[DFT (r2SCAN)] Ti₁₀Ge₃As₃ (No. 189): states at the Fermi level per eV per atom of its element (Ti 3d) = 0.98, states at the Fermi level per eV per atom of its element (Ge 4s) = 0.007, states at the Fermi level per eV per atom of its element (Ge 4p) = 0.059, states at the Fermi level per eV per atom of its element (As 4s) = 0.009, states at the Fermi level per eV per atom of its element (As 4p) = 0.051
[DFT (r2SCAN)] PdAg₆Au (No. 187): states at the Fermi level per eV per atom of its element (Pd 4d) = 0.18, states at the Fermi level per eV per atom of its element (Ag 4d) = 0.037, states at the Fermi level per eV per atom of its element (Au 5d) = 0.047